Computed values

Compound	Theory	Remark	Result
glassy Al2O3–SrO–HfO2 (29 mol% Al2O3, 42.6 mol% SrO, 28.4 mol% HfO2)	r²SCAN+rVV10	a learned potential made the glass; this method failed its lab check; its conductivities tend to be low	Allen-Feldman thermal conductivity (100 K) 0.366 W/(m K); Allen-Feldman thermal conductivity (150 K) 0.496 W/(m K); Allen-Feldman thermal conductivity (200 K) 0.589 W/(m K); Allen-Feldman thermal conductivity (250 K) 0.655 W/(m K); Allen-Feldman thermal conductivity (400 K) 0.765 W/(m K); Allen-Feldman thermal conductivity (500 K) 0.801 W/(m K)
glassy Hf0.59La0.41O1.11N0.45	r²SCAN+rVV10	a learned potential made the glass; this method failed its lab check; its conductivities tend to be low	Allen-Feldman thermal conductivity (600 K) 0.825 W/(m K)
amorphous Sb22As14Se64	r²SCAN+rVV10	a learned potential made the glass; this method failed its lab check; its conductivities tend to be low	Allen-Feldman thermal conductivity (100 K) 0.142 W/(m K); Allen-Feldman thermal conductivity (150 K) 0.150 W/(m K); Allen-Feldman thermal conductivity (200 K) 0.153 W/(m K); Allen-Feldman thermal conductivity (250 K) 0.155 W/(m K); Allen-Feldman thermal conductivity (400 K) 0.157 W/(m K); Allen-Feldman thermal conductivity (500 K) 0.157 W/(m K)
glassy Al2O3–SiO2–ZrO2 (57.5 mol% Al2O3, 25.2 mol% SiO2, 17.3 mol% ZrO2)	r²SCAN+rVV10	a learned potential made the glass; this method failed its lab check; its conductivities tend to be low	Allen-Feldman thermal conductivity (100 K) 0.474 W/(m K); Allen-Feldman thermal conductivity (150 K) 0.727 W/(m K); Allen-Feldman thermal conductivity (200 K) 0.921 W/(m K); Allen-Feldman thermal conductivity (250 K) 1.06 W/(m K); Allen-Feldman thermal conductivity (400 K) 1.31 W/(m K); Allen-Feldman thermal conductivity (500 K) 1.39 W/(m K)
amorphous Sb16As14Se70	r²SCAN+rVV10	a learned potential made the glass; this method failed its lab check; its conductivities tend to be low	Allen-Feldman thermal conductivity (600 K) 0.147 W/(m K)
glassy Nb2O5–Ta2O5–ZnO–TeO2 (54.5 mol% Nb2O5, 10.7 mol% Ta2O5, 13.2 mol% ZnO, 21.5 mol% TeO2)	r²SCAN+rVV10	a learned potential made the glass; this method failed its lab check; its conductivities tend to be low	Allen-Feldman thermal conductivity (100 K) 0.376 W/(m K); Allen-Feldman thermal conductivity (150 K) 0.508 W/(m K); Allen-Feldman thermal conductivity (200 K) 0.599 W/(m K); Allen-Feldman thermal conductivity (250 K) 0.665 W/(m K); Allen-Feldman thermal conductivity (400 K) 0.776 W/(m K); Allen-Feldman thermal conductivity (500 K) 0.812 W/(m K)
glassy Sb35Se35Te30	r²SCAN+rVV10	a learned potential made the glass; this method failed its lab check; its conductivities tend to be low	Allen-Feldman thermal conductivity (600 K) 0.164 W/(m K)
glassy H11Si89 (2.263 g/cc)	r²SCAN+rVV10	a learned potential made the glass; this method failed its lab check; its conductivities tend to be low	Allen-Feldman thermal conductivity (100 K) 0.426 W/(m K); Allen-Feldman thermal conductivity (150 K) 0.554 W/(m K); Allen-Feldman thermal conductivity (200 K) 0.629 W/(m K); Allen-Feldman thermal conductivity (250 K) 0.673 W/(m K); Allen-Feldman thermal conductivity (400 K) 0.732 W/(m K); Allen-Feldman thermal conductivity (500 K) 0.747 W/(m K)
amorphous Si34Ge8Se58	r²SCAN+rVV10	a learned potential made the glass; this method failed its lab check; its conductivities tend to be low	Allen-Feldman thermal conductivity (100 K) 0.142 W/(m K); Allen-Feldman thermal conductivity (150 K) 0.156 W/(m K); Allen-Feldman thermal conductivity (200 K) 0.165 W/(m K); Allen-Feldman thermal conductivity (250 K) 0.170 W/(m K); Allen-Feldman thermal conductivity (400 K) 0.177 W/(m K); Allen-Feldman thermal conductivity (500 K) 0.179 W/(m K)
glassy B0.8H0.2 (1.748 g/cc)	r²SCAN+rVV10	a learned potential made the glass; the alloy has partly unmixed; this method failed its lab check; its conductivities tend to be low	Allen-Feldman thermal conductivity (100 K) 0.313 W/(m K); Allen-Feldman thermal conductivity (150 K) 0.483 W/(m K); Allen-Feldman thermal conductivity (200 K) 0.630 W/(m K); Allen-Feldman thermal conductivity (250 K) 0.750 W/(m K); Allen-Feldman thermal conductivity (400 K) 0.977 W/(m K); Allen-Feldman thermal conductivity (500 K) 1.06 W/(m K)
amorphous Si52B24P17Zn7 oxide	r²SCAN+rVV10	a learned potential made the glass; this method failed its lab check; its conductivities tend to be low	Allen-Feldman thermal conductivity (100 K) 0.380 W/(m K); Allen-Feldman thermal conductivity (150 K) 0.511 W/(m K); Allen-Feldman thermal conductivity (200 K) 0.604 W/(m K); Allen-Feldman thermal conductivity (250 K) 0.674 W/(m K); Allen-Feldman thermal conductivity (400 K) 0.803 W/(m K); Allen-Feldman thermal conductivity (500 K) 0.853 W/(m K)
glassy S50Sb50	r²SCAN+rVV10	a learned potential made the glass; this method failed its lab check; its conductivities tend to be low	Allen-Feldman thermal conductivity (600 K) 0.190 W/(m K)
glassy HfO2–ZrO2–Al2O3–SiO2 (71.6 mol% HfO2, 17.9 mol% ZrO2, 5.3 mol% Al2O3, 5.3 mol% SiO2)	r²SCAN+rVV10	a learned potential made the glass; this method failed its lab check; its conductivities tend to be low	Allen-Feldman thermal conductivity (600 K) 1.04 W/(m K)
glassy Al0.6La0.33Mg0.07O1.05N0.28	r²SCAN+rVV10	a learned potential made the glass; this method failed its lab check; its conductivities tend to be low	Allen-Feldman thermal conductivity (100 K) 0.388 W/(m K); Allen-Feldman thermal conductivity (150 K) 0.572 W/(m K); Allen-Feldman thermal conductivity (200 K) 0.710 W/(m K); Allen-Feldman thermal conductivity (250 K) 0.809 W/(m K); Allen-Feldman thermal conductivity (400 K) 0.971 W/(m K); Allen-Feldman thermal conductivity (500 K) 1.02 W/(m K)
amorphous Al57Hf43 oxynitride with 50% N	r²SCAN+rVV10	a learned potential made the glass; this method failed its lab check; its conductivities tend to be low	Allen-Feldman thermal conductivity (100 K) 0.341 W/(m K); Allen-Feldman thermal conductivity (150 K) 0.507 W/(m K); Allen-Feldman thermal conductivity (200 K) 0.642 W/(m K); Allen-Feldman thermal conductivity (250 K) 0.746 W/(m K); Allen-Feldman thermal conductivity (400 K) 0.926 W/(m K); Allen-Feldman thermal conductivity (500 K) 0.986 W/(m K)
glassy Ta2O5–SiO2–TiO2 (56.2 mol% Ta2O5, 32.8 mol% SiO2, 10.9 mol% TiO2)	r²SCAN+rVV10	a learned potential made the glass; this method failed its lab check; its conductivities tend to be low	Allen-Feldman thermal conductivity (100 K) 0.334 W/(m K); Allen-Feldman thermal conductivity (150 K) 0.441 W/(m K); Allen-Feldman thermal conductivity (200 K) 0.518 W/(m K); Allen-Feldman thermal conductivity (250 K) 0.575 W/(m K); Allen-Feldman thermal conductivity (400 K) 0.679 W/(m K); Allen-Feldman thermal conductivity (500 K) 0.716 W/(m K)
glassy Se50Si50	r²SCAN+rVV10	a learned potential made the glass; this method failed its lab check; its conductivities tend to be low	Allen-Feldman thermal conductivity (100 K) 0.161 W/(m K); Allen-Feldman thermal conductivity (150 K) 0.183 W/(m K); Allen-Feldman thermal conductivity (200 K) 0.196 W/(m K); Allen-Feldman thermal conductivity (250 K) 0.203 W/(m K); Allen-Feldman thermal conductivity (400 K) 0.214 W/(m K); Allen-Feldman thermal conductivity (500 K) 0.216 W/(m K)
glassy Ta2O5–SiO2–TiO2 (33.3 mol% Ta2O5, 57.3 mol% SiO2, 9.3 mol% TiO2)	r²SCAN+rVV10	a learned potential made the glass; this method failed its lab check; its conductivities tend to be low	Allen-Feldman thermal conductivity (100 K) 0.350 W/(m K); Allen-Feldman thermal conductivity (150 K) 0.465 W/(m K); Allen-Feldman thermal conductivity (200 K) 0.545 W/(m K); Allen-Feldman thermal conductivity (250 K) 0.605 W/(m K); Allen-Feldman thermal conductivity (400 K) 0.717 W/(m K); Allen-Feldman thermal conductivity (500 K) 0.759 W/(m K)
glassy Se72Sb19As9	r²SCAN+rVV10	a learned potential made the glass; this method failed its lab check; its conductivities tend to be low	Allen-Feldman thermal conductivity (600 K) 0.149 W/(m K)
glassy Si0.88Zr0.12O0.24N1.17	r²SCAN+rVV10	a learned potential made the glass; this method failed its lab check; its conductivities tend to be low	Allen-Feldman thermal conductivity (100 K) 0.422 W/(m K); Allen-Feldman thermal conductivity (150 K) 0.670 W/(m K); Allen-Feldman thermal conductivity (200 K) 0.864 W/(m K); Allen-Feldman thermal conductivity (250 K) 1.01 W/(m K); Allen-Feldman thermal conductivity (400 K) 1.28 W/(m K); Allen-Feldman thermal conductivity (500 K) 1.37 W/(m K)
glassy HfO2–SiO2–La2O3 (49.7 mol% HfO2, 42.2 mol% SiO2, 8.1 mol% La2O3)	r²SCAN+rVV10	a learned potential made the glass; this method failed its lab check; its conductivities tend to be low	Allen-Feldman thermal conductivity (600 K) 0.709 W/(m K)
glassy HfO2–Lu2O3 (78 mol% HfO2, 22 mol% Lu2O3)	r²SCAN+rVV10	a learned potential made the glass; this method failed its lab check; its conductivities tend to be low	Allen-Feldman thermal conductivity (100 K) 0.404 W/(m K); Allen-Feldman thermal conductivity (150 K) 0.551 W/(m K); Allen-Feldman thermal conductivity (200 K) 0.663 W/(m K); Allen-Feldman thermal conductivity (250 K) 0.744 W/(m K); Allen-Feldman thermal conductivity (400 K) 0.872 W/(m K); Allen-Feldman thermal conductivity (500 K) 0.911 W/(m K)
glassy Te53Si47	r²SCAN+rVV10	a learned potential made the glass; this method failed its lab check; its conductivities tend to be low	Allen-Feldman thermal conductivity (600 K) 0.148 W/(m K)
glassy As30Te26Sb24Se20	r²SCAN+rVV10	a learned potential made the glass; this method failed its lab check; its conductivities tend to be low	Allen-Feldman thermal conductivity (600 K) 0.154 W/(m K)
glassy Sb30Te70	r²SCAN+rVV10	a learned potential made the glass; this method failed its lab check; its conductivities tend to be low	Allen-Feldman thermal conductivity (100 K) 0.151 W/(m K); Allen-Feldman thermal conductivity (150 K) 0.157 W/(m K); Allen-Feldman thermal conductivity (200 K) 0.160 W/(m K); Allen-Feldman thermal conductivity (250 K) 0.161 W/(m K); Allen-Feldman thermal conductivity (400 K) 0.162 W/(m K); Allen-Feldman thermal conductivity (500 K) 0.162 W/(m K)
glassy S82Ge18	r²SCAN+rVV10	a learned potential made the glass; this method failed its lab check; its conductivities tend to be low	Allen-Feldman thermal conductivity (600 K) 0.169 W/(m K)
glassy PbO–TeO2 (50 mol% PbO, 50 mol% TeO2)	r²SCAN+rVV10	a learned potential made the glass; this method failed its lab check; its conductivities tend to be low	Allen-Feldman thermal conductivity (600 K) 0.405 W/(m K)
glassy In2O3-ZnO-SnO2 (molar ratio 27.4:49.7:22.9)	r²SCAN+rVV10	a learned potential made the glass; this method failed its lab check; its conductivities tend to be low	Allen-Feldman thermal conductivity (600 K) 0.871 W/(m K)
glassy In2O3-SnO2 (molar ratio 33.3:66.7)	r²SCAN+rVV10	a learned potential made the glass; this method failed its lab check; its conductivities tend to be low	Allen-Feldman thermal conductivity (100 K) 0.439 W/(m K); Allen-Feldman thermal conductivity (150 K) 0.582 W/(m K); Allen-Feldman thermal conductivity (200 K) 0.682 W/(m K); Allen-Feldman thermal conductivity (250 K) 0.751 W/(m K); Allen-Feldman thermal conductivity (400 K) 0.859 W/(m K); Allen-Feldman thermal conductivity (500 K) 0.891 W/(m K)
glassy Si45Se30As25	r²SCAN+rVV10	a learned potential made the glass; this method failed its lab check; its conductivities tend to be low	Allen-Feldman thermal conductivity (600 K) 0.227 W/(m K)
glassy Se48Te39Sb13	r²SCAN+rVV10	a learned potential made the glass; this method failed its lab check; its conductivities tend to be low	Allen-Feldman thermal conductivity (600 K) 0.152 W/(m K)
glassy Sb45Ge25Te16Se14	r²SCAN+rVV10	a learned potential made the glass; this method failed its lab check; its conductivities tend to be low	Allen-Feldman thermal conductivity (600 K) 0.161 W/(m K)